| Formula | Symmetry | Case | Method | Result | experiment |
|---|---|---|---|---|---|
| FeV2O4 | Fd-3m | - | HSE06+D3 | magnetic moment 0.0 μB/atom | saturation moment per atom = 0.279 μB (spinel) |
| MnCo2Ir | P4/nmm | - | r2SCAN | density 12.30 g/cm³; energy above competing phases 33 meV/atom; cohesive energy 5.15 eV/atom; states at Fermi level 0.75 per eV per atom | - |
| CrS2 | P-3m1 | double counting: fixed, bands: r2scan, kelvin: 600 | r²SCAN+DMFT at 600 K with a fixed double counting, paramagnetic | paramagnet's gap by DMFT 0.0 eV; paramagnet's largest lasting local moment along one axis by DMFT 2.29 μB; largest instantaneous local moment along one axis by DMFT 2.79 μB | - |
| clinosafflorite (As2Co) | - | spin-paired calculation | r²SCAN+rVV10 | theoretical band gap 0.2 eV | As2Co (P21/c): band gap = 0.35 eV (thermal gap, approximate) |
| actinium copper iron oxide (Ac2CuFeO6) | I4/m | - | derived from the RPA on the spins' coupling (on r²SCAN+U's orbitals) | absolute difference in energy between parallel spins and the best other order by the RPA 508 meV per magnetic atom | - |
| nickel iron fluoride (Ni2FeF7) | P4/mmm | - | r²SCAN+U | largest atomic moment 4.04 μB; magnetisation 0.00 T; lead of parallel spins over the best other order -55 meV per magnetic atom | - |
| Br2Co2Te | I-4m2 | - | r²SCAN+rVV10 | largest atomic moment 2.31 μB; magnetisation 0.00 T; lead of parallel spins over the best other order -137 meV per magnetic atom | - |
| intermetallic Fe2PdAg | P4/nmm | - | r2SCAN | density 9.63 g/cm³; energy above competing phases -7 meV/atom; cohesive energy 4.15 eV/atom; states at Fermi level 0.42 per eV per atom | - |
| gold aluminum silicide (AuAlSi2) | Imm2 | - | r2SCAN | formation energy 0.1 eV/atom | - |
| bismuth copper tin sulfide (BiCu3SnS4) | Pm | - | r²SCAN+rVV10 | formation energy -0.3 eV/atom | - |
| TlCoO2 | Cmc21 | (130) surface | r2SCAN | surface energy 0.4 J/m2 | - |
| titanium cobalt arsenide (TiCo2As) | Fm-3m | - | r2SCAN | formation energy -0.3 eV/atom | - |